Calculated properties

[DFT (r2SCAN)] TaTi₄Hf₃N₈ in #166: lightness (L*) = 92, a* = -2, CIELAB b* = 20, C* = 20
[DFT (r2SCAN)] ZnRh₂Si in #123: incompressibility = 209 GPa
[DFT (r2SCAN)] Li4ScIn3Si8O24 in P2: 3p-projected electron count per Si site in the occupied bands = 0.9, occupied Si 3p band center relative to the valence band maximum = -4.15 eV, 2p-projected electron count per O site in the occupied bands = 5.1, occupied O 2p band center relative to the valence band maximum = -2.32 eV
[DFT (r2SCAN)] Pd6Zn3In in P21/m: V/N = 14.8 Å³/atom